Computed values

[DFT (PBEsol)] isolated Co adatom on Ti(0001) under 1.5% biaxial tensile strain (remark: the adatom is metastable, as it's lower once it enters or rearranges the surface; functionals disagree on its spin): ΔE for adatom–surface atom exchange = -0.220 eV
[DFT (PBEsol)] a single Hf adatom on Pd(100): ΔE for adatom–surface atom exchange = -1.014 eV